{"formula": "interstitial C near the interface of SiO₂ with the polar 4H-SiC faces, (0001) and (000-1)", "case": "0.9 Å into the amorphous SiO2 from interface 1, the Si face, (0001), of 4H-SiC against SiO2, bonded to 1 C + 1 O + 1 Si at charge +2, bonded to 1 C + 2 Si at charge -2", "xc": "HSE06 hybrid DFT", "remark": "one site in one model; the defect moves or rebonds away from this site; this method missed its lab check", "transition level above valence band of 4H-SiC (-1/-2) [eV]": 3.11, "transition level below conduction band of 4H-SiC (-1/-2) [eV]": 0.02, "transition level above valence band of amorphous SiO2 (-1/-2) [eV]": 5.33, "transition level below conduction band of amorphous SiO2 (-1/-2) [eV]": 2.14}